* trigonal ordered Mg$_{0.5}$Zn$_{0.5}$O (space group P3m1), $\mathrm{Ga_{Zn}}$ defect, 1 in every 9 substituted: r2SCAN meta-GGA substitution energy E$_{sub}$ 0.42 eV
* cubic ordered Ge$_{2.5}$Si$_{0.5}$N$_4$ (space group F$\bar{4}$3m), neutral $\mathrm{v_{N}}$ defect (next to 4 Ge), pure-element reservoirs, 28-atom supercell: r2SCAN meta-GGA (remark: doubtful: it includes the strain energy of another functional's geometry) E$_{form}$ 2.80 eV